Crystal & System & Method & Remark & Result \\
\hline
amorphous Ga2O3 & Ga atom (bonded to 5 O; 3.77 Å from the defect) at interstitial H (charge -1; as a hydroxyl; nearest metals Ga at 2.4 Å, Ga at 2.6 Å, Ga at 3.0 Å, Ga at 3.4 Å and Ga at 3.4 Å) & HSE06 on r2SCAN geometries & such values missed their lab check; a learned potential made the glass; metals trap two of the electrons; includes a lasting rearrangement of the glass & ⁷¹Ga quadrupolar coupling constant C_Q -29.3 MHz \\
non-crystalline Ga-Zn oxide of metal composition Ga:Zn = 5:1 & Ga atom (bonded to 4 O; to 5 O without the defect; 2.38 Å from the defect) at an O vacancy (charge +2; the missing O was bonded to 4 Ga; nearest metals Ga at 2.0 Å, Ga at 2.1 Å, Ga at 2.3 Å, Ga at 2.4 Å and Ga at 3.6 Å) & r2SCAN & such values missed their lab check; a learned potential made the glass & ⁷¹Ga quadrupolar coupling constant C_Q 25.2 MHz; EFG asymmetry parameter η 0.42 \\
non-crystalline In-Ga oxide of metal composition In:Ga = 1:5 & Ga atom (bonded to 5 O; 2.33 Å from the defect) at interstitial H (charge -1; as a hydroxyl; nearest metals Ga at 2.3 Å, Ga at 2.8 Å, Ga at 2.8 Å, Ga at 2.8 Å and Ga at 3.2 Å) & LAK on r2SCAN geometries & such values missed their lab check; a learned potential made the glass; the structure isn't a minimum in HSE06; metals trap two of the electrons, and in HSE06 such forms are almost never as stable as charge +1 & ⁷¹Ga quadrupolar coupling constant C_Q -16.3 MHz \\
In-Ga-Zn oxide (amorphous, 1:4:1 metal atomic ratio) & Ga atom (bonded to 4 O at 1.81 to 1.89 Å), undefected host, quenched structure no. 6 & r2SCAN & such values missed their lab check; a learned potential made the glass & ⁷¹Ga quadrupolar coupling constant C_Q -11.3 MHz; EFG asymmetry parameter η 0.70 \\
non-crystalline Ga-Zn oxide of metal composition Ga:Zn = 1:1 & Ga atom (bonded to 4 O; 3.71 Å from the defect) at an O vacancy holding one H (charge -1; as H on metal; the missing O was bonded to 2 Ga and 1 Zn; nearest metals Ga at 1.2 Å, Ga at 1.8 Å, Zn at 2.1 Å, Ga at 3.4 Å and Ga at 3.7 Å) & LAK on r2SCAN geometries & such values missed their lab check; a learned potential made the glass; metals trap two of the electrons & ⁷¹Ga quadrupolar coupling constant C_Q 15.4 MHz \\